Simulation summary

| Formula | Space group | Theory | Result |
|---|---|---|---|
| BaMn2O3 | No. 71 | r2SCAN+U | degree of spin polarisation of a current flowing in the best direction 0.0 %; maximum altermagnetic spin splitting 0.00 eV; mean altermagnetic band splitting 0.000 eV |
| CrH2 | No. 58 | DFT (r2SCAN) | degree of spin polarisation of a current flowing in the best direction 43 %; maximum altermagnetic spin splitting 1.28 eV; mean altermagnetic band splitting 0.216 eV; E(lowest non-altermagnetic order) − E(lowest altermagnetic order) 21.7 meV per magnetic atom |
| dwornikite (NiSO4·H2O) | - | r2SCAN+U | degree of spin polarisation of a current flowing in the best direction 0.0 %; maximum altermagnetic spin splitting 0.00 eV; mean altermagnetic band splitting 0.000 eV; E(lowest non-altermagnetic order) − E(lowest altermagnetic order) -1.5 meV per magnetic atom |
| RbMnP | No. 129 | DFT (r2SCAN) | degree of spin polarisation of a current flowing in the best direction 0.0 %; maximum altermagnetic spin splitting 0.00 eV; mean altermagnetic band splitting 0.000 eV |
| AgFe2F3 | No. 5 | r2SCAN+U | degree of spin polarisation of a current flowing in the best direction 0.0 %; maximum altermagnetic spin splitting 0.00 eV; mean altermagnetic band splitting 0.000 eV; E(lowest non-altermagnetic order) − E(lowest altermagnetic order) -17.8 meV per magnetic atom |
| Mn2TeO6 | No. 14 | r2SCAN+U | degree of spin polarisation of a current flowing in the best direction 0.0 %; maximum altermagnetic spin splitting 0.00 eV; mean altermagnetic band splitting 0.000 eV; E(lowest non-altermagnetic order) − E(lowest altermagnetic order) -16.7 meV per magnetic atom |
| BaFeO2F | No. 194 | r2SCAN+rVV10 | degree of spin polarisation of a current flowing in the best direction 0.0 %; maximum altermagnetic spin splitting 0.00 eV; mean altermagnetic band splitting 0.000 eV; E(lowest non-altermagnetic order) − E(lowest altermagnetic order) -0.2 meV per magnetic atom |
| NiTeO4 | No. 14 | r2SCAN+U+rVV10 | degree of spin polarisation of a current flowing in the best direction 0.0 %; maximum altermagnetic spin splitting 0.00 eV; mean altermagnetic band splitting 0.000 eV; E(lowest non-altermagnetic order) − E(lowest altermagnetic order) -5.0 meV per magnetic atom |
| double perovskite Sr2YbRuO6 | - | DFT (r2SCAN) | degree of spin polarisation of a current flowing in the best direction 0.0 %; maximum altermagnetic spin splitting 0.00 eV; mean altermagnetic band splitting 0.000 eV; E(lowest non-altermagnetic order) − E(lowest altermagnetic order) -1.1 meV per magnetic atom |
| CoCrCl4 | No. 18 | r2SCAN+U+rVV10 | degree of spin polarisation of a current flowing in the best direction 0.0 %; maximum altermagnetic spin splitting 0.00 eV; mean altermagnetic band splitting 0.000 eV; E(lowest non-altermagnetic order) − E(lowest altermagnetic order) -8.5 meV per magnetic atom |
| Mg4Co2GeO8 | P4/nmm | r2SCAN+U | degree of spin polarisation of a current flowing in the best direction 0.0 %; maximum altermagnetic spin splitting 0.00 eV; mean altermagnetic band splitting 0.000 eV; E(lowest non-altermagnetic order) − E(lowest altermagnetic order) -0.4 meV per magnetic atom |
| Mn2CoAs | No. 141 | DFT (r2SCAN) | degree of spin polarisation of a current flowing in the best direction 0.0 %; maximum altermagnetic spin splitting 0.00 eV; mean altermagnetic band splitting 0.000 eV |
| Cu2BeO3 | No. 36 | DFT (r2SCAN) | degree of spin polarisation of a current flowing in the best direction 0.0 %; maximum altermagnetic spin splitting 0.00 eV; mean altermagnetic band splitting 0.000 eV; E(lowest non-altermagnetic order) − E(lowest altermagnetic order) -74.4 meV per magnetic atom |
| BaMn2OS2 | P4/mmm | r2SCAN+rVV10 | degree of spin polarisation of a current flowing in the best direction 0.0 %; maximum altermagnetic spin splitting 0.00 eV; mean altermagnetic band splitting 0.000 eV; E(lowest non-altermagnetic order) − E(lowest altermagnetic order) -1.5 meV per magnetic atom |
| NaCr2O5 | No. 15 | r2SCAN+U | degree of spin polarisation of a current flowing in the best direction 0.0 %; maximum altermagnetic spin splitting 0.00 eV; mean altermagnetic band splitting 0.000 eV; E(lowest non-altermagnetic order) − E(lowest altermagnetic order) -162.4 meV per magnetic atom |
| Cu2CoF9 | No. 164 | r2SCAN+U | degree of spin polarisation of a current flowing in the best direction 0.0 %; maximum altermagnetic spin splitting 0.00 eV; mean altermagnetic band splitting 0.000 eV |